Calculated properties

According to HSE06 + Boltzmann transport with a constant mean free path, La2Ni3 (space group Cmce) (r2SCAN structure, axes a < c < b) (remark: not checked against measurements) has a transverse Lorentz-force magnetoresistance Δρ/ρ (mean over three axes, B × MFP = 100 T nm) of 2.7 %, a transverse Lorentz-force magnetoresistance Δρ/ρ (mean over three axes, B × MFP = 1000 T nm) of 70 %, an orbital contribution to the longitudinal magnetoresistance at Bλ = 100 T nm, averaged over x, y and z of 1.1 % and an orbital contribution to the longitudinal magnetoresistance at Bλ = 1000 T nm, averaged over x, y and z of 22 %.

At the DD-RSH-CAM level, interstitial Si in alpha-quartz GeO2 (space group P3121) (remark: this charge state isn't settled) shows a closest silicon–oxygen distance, charge state 0 of 1.59 Å.

At the DFT (PBEsol) level, alumina (Al₂O₃) (space group R-3c, rhombohedral) (corundum-type structure, in tension along [10-1-1], other stresses relaxed) (remark: not checked against measurements) shows an engineering strain at the peak of the tensile stress–strain curve of 10 %.

At the r2SCAN+rVV10 level, the reaction P-O + NH3 → P-NH2 + H-O of one molecule with one P-O bond in borophosphosilicate glass with three B and two P to 14 Si (modelled as Si28B6P4O75) (at one 1.56 Å bond picked as typical, with the attacked P bonded to 4 O, and the leaving O to 1 P and 1 Si at an angle of 151° to the bond, in the product) (remark: the glass is a bond-switching model) shows a d(P–O) between the attacked and leaving atoms of 3.20 Å, a distance of the molecule's nitrogen atom from the attacked phosphorus atom of 1.62 Å, a d(N_molecule–H_transferred) of 2.65 Å and a d(O_leaving–H_transferred) of 0.99 Å.

According to ωB97X-D3(BJ), gaseous SnH3(NMe2) (name: (dimethylamido)trihydridotin) has a Hirshfeld partial charge on tin of 0.44 e, a lowest net charge from Hirshfeld population analysis on any single-atom H ligand of the central Sn of -0.10 e, a maximum Hirshfeld charge q of an individual terminal H on the central Sn atom of -0.09 e and a q_Hirshfeld(NMe2) of -0.17 e.

At the DFT (LDA) level, wurtzite AlN co-doped with Li (8.33% of cation sites) and Hf (16.7% of cation sites) (stress-free, one quasi-random Al36Hf8Li4N48 cell, single domain) (remark: not checked against measurements) shows an e33 of 2.62 C m⁻², an e31 of -0.68 C m⁻², an e15 of -0.41 C m⁻² and an e31,eff of a substrate-clamped thin film of -2.20 C m⁻².

At the DD-PBE0 on HSE06 geometries level, a Si vacancy defect in 4H-silicon carbide (4H polytype, charge -3, spin 1/2, on the quasi-cubic site of Si, about Cs symmetry, nucleus: Si with 4 C at 1.83 to 1.91 Å, 1.83 Å from the atom with the most spin, mean of 2 alike) shows an atomic spin population (Voronoi partitioning) of 0.007 electrons.

At the r2SCAN+rVV10 level, layered hexagonal (held flat) Ga0.75Sc0.25N with B on 12.5% of the cation sites (stress-free, one quasi-random Ga30Sc12B6N48 cell) shows an effective coordination of Ga atoms of 3.6, an average bond distance of Ga to its bonded neighbors of 1.952 Å, an effective coordination of B atoms of 2.7, an average bond distance of B to its bonded neighbors of 1.464 Å, an effective coordination of Sc atoms of 4.3 and an average bond distance of Sc to its bonded neighbors of 2.104 Å.

At the B2GP-PLYP-D3(BJ)//ωB97X-D3(BJ) level, the gas-phase ion-pair formation e⁻ + Rh(acac)(cod) → Rh(acac)⁻ + cod⁺ + e⁻ (acac: acetylacetonato, cod: 1,5-cyclooctadiene) (remark: not checked against measurements; the double hybrid and the other functionals disagree; a ground state's spin is unsure) shows a thermochemical threshold at 0 K of 12.31 eV.

At the LC-ωPBE-D3(BJ)/SMD//B3LYP-D4 level, aqueous B–O bond breaking by the HF₂⁻ ion in borosilicate glass modeled as the cluster [B(OH)F₂-OSiH₃]⁻ (3 further explicit waters, etchant at 1 mol/L, an alternative to the lowest path found, dissociative path) (remark: this method missed its lab check; continuum solvation is poor at so high a charge) shows a Gibbs free energy barrier at 25 °C (largest rise from the reactants or any preceding minimum) of 106.2 kJ mol⁻¹.

According to rev-vdW-DF2, the surface reaction SiO(ads) → O(ads) + Si(ads) on Si-terminated t-MoSi₂(112), t = tetragonal (remark: not checked against measurements; the surface itself rearranges) has a ΔE_r (each adsorbed species calculated separately) of 0.06 eV.

At the ωB97M-V//r2SCAN+rVV10 level, the reaction N-H* + Ru(dmpd)2 → N-Ru(dmpd)* + Hdmpd (Ru(dmpd)2 = bis(2,4-dimethylpentadienyl)ruthenium) at a full inhibitor layer of acetylacetone (enol) (bound by Hacac + NH2* → C5H7O2* + NH3; 3.4 per nm²), less one molecule per cell, on amorphous Si3N4 with 4.3 NH2 and 4.3 NH per nm² (1.16 nm² cell) (remark: not checked against measurements; its edge-sharing tetrahedra may be unusually reactive; one patch of a glass that a learned potential made; the slab has a lower form) shows a reaction energy with the products still adsorbed, referenced to the separated reactants of 1.77 eV and an overall reaction energy, separated reactants to separated products of 1.73 eV.

At the hybrid DFT (HSE06) level, near-interface oxygen vacancy in a-Al₂O₃/a-InGa₃Zn₂O₈ (6.3 Å into the amorphous InGa3Zn2O8 from interface 1, at a site bonded to 1 Ga + 2 In + 1 Zn, Fermi level at the VBM of amorphous InGa3Zn2O8, against O2 molecules) (remark: one site in one model; a lower structure may be missing; not checked against measurements) shows a defect formation energy in charge state +2 of -2.97 eV.

At the harmonic transition-state theory on rev-vdW-DF2 level, SiF₂CH₃* → CH₃* + SiF₂* on Si-terminated C54-TiSi₂(111) (remark: this method missed its lab check on barriers) shows a lg(k_fwd/s⁻¹) at 200 °C of 4.4, a lg(k_fwd/s⁻¹) at 300 °C of 5.8, a lg(k_fwd/s⁻¹) at 400 °C of 6.7 and a log10 of the reverse rate coefficient in s⁻¹ per surface site at 300 °C, for unit coverages of the reacting species of 8.7.

According to PBE0-D3(BJ)//ωB97X-D3(BJ), the gas-phase dissociative electron attachment e⁻ + BH2(OtBu) → BH2 + OtBu⁻ (remark: not checked against measurements) has a thermochemical threshold at 0 K of 4.17 eV.

At the r2SCAN+rVV10 level, the reaction Mg (adatom) + Ga (top layer) → Mg (top layer) + Ga (adatom) (an adatom's exchange into the top layer) on clean GaP(110) surface (1.25 nm² cell) (remark: not checked against measurements) shows an energy change of the reaction of 0.35 eV and a reaction energy to the product, at the best site found of -0.37 eV.